Simulation summary

DFT-r2SCAN gives the 151Eu Mössbauer spectrum of Eu1 Mo1 N2 O1 (space group No. 1) an average isomer shift relative to EuF3 of -8.1 mm/s.
DFT-r2SCAN predicts that the 151Eu Mössbauer spectrum of Cl3 Eu5 O10 Se2 (space group No. 12) has an average isomer shift relative to EuF3 of 0.6 mm/s.
DFT-r2SCAN predicts that the 151Eu Mössbauer spectrum of C3 Eu4 I3 Li1 N6 (space group No. 194) has an average isomer shift relative to EuF3 of -12.8 mm/s.
DFT-r2SCAN gives the 151Eu Mössbauer spectrum of α-Eu2GeS4 an average isomer shift relative to EuF3 of -12.9 mm/s.